Calculated properties

| Compound | System | Theory | Remark | Transition-state energy referenced to the reactants at infinite separation [eV] |
|---|---|---|---|---|
| Ru (0001), bare | reaction C3H8ClSi* + H2 → SiMe3Cl + H* at a full inhibitor layer of chlorotrimethylsilane (bound by SiMe3Cl → SiC3H8Cl* + ½ H2; 1.9 per nm²), 1.57 nm² cell | rev-vdW-DF2//r2SCAN+rVV10 | r2SCAN+rVV10 missed its lab check on layers' densities and losses; a barrierless path may exist; a higher saddle may lie on the way; some of the layer's molecules broke further as it was packed; the reference surface relaxed to a lower form; the surface rearranged as it relaxed | 0.40 |